{"compound": "baddeleyite-type HfO₂", "system": "C substituting for O complexed with the O vacancy, charge -1, spin 1/2, on the O site with 4 Hf at a mean 2.20 Å and the O site with 3 Hf at a mean 2.08 Å, about C1 symmetry, nucleus: Hf with 5 O at 2.09 to 2.20 Å and 1 C at 2.11 Å, 4.1 Å from the atom with the most spin", "method": "DD-PBE0 on HSE06 geometries", "remark": "hardly checked against measurements for such a metal; the orbital term is left out, and may be large; the isotropic part lacks core polarization", "isotropic ¹⁷⁷Hf hyperfine coupling a [MHz]": 20.7, "axial ¹⁷⁷Hf hyperfine coupling b (A∥ = a + 2b) [MHz]": 4.38}